First-principles data

Formula; Symmetry; System; Functional; γ_surf [J m-2]
tetragonal Ca₈As₅Br; I4̄; (100) surface; r2SCAN; 0.7
LaIrSn; P-62m; (10-10) surface; r2SCAN; 1.1
hexagonal Ba₃Sb₂P; P6̄2m; (101̄1) surface; r2SCAN; 0.6
tetragonal FePd₆Bi; P4/mmm; (001) surface; r2SCAN; 1.2
MoSi2-type Ti₂Zn; I4/mmm; (110) surface; r2SCAN; 2.1
tetragonal LuIrPtSi₂; P4/nmm; (101) surface; r2SCAN; 1.9
tetragonal NiPt₄; I4/m; (101) surface; r2SCAN; 1.9
monoclinic Fe₅Ga₂Si; C2/m; (010) surface; r2SCAN; 1.7
monoclinic Th₄Ge₃N₂; C2/m; (203̄) surface; r2SCAN; 1.0
monoclinic BaSn₃S₄; Pm; (001) surface; r2SCAN+rVV10; 0.6
cubic Ti₂NbZn; F4̄3m; (210) surface; r2SCAN; 1.9
orthorhombic SnVO₄; Cmmm; (010) surface; r2SCAN; 0.9